Computed values

According to PET-OMat-S (machine-learned potential), orthorhombic SnMg3K2P4 (C222, No. 21) (remark: without LO-TO splitting) has a highest-frequency Γ mode without LO–TO splitting of 348 1/cm.
At the PBEsol level, hexagonal TlYSSe (P-6m2, No. 187) (ε_[0001] = -2.4%, uniaxial) shows a theoretical Eg of 1.0 eV.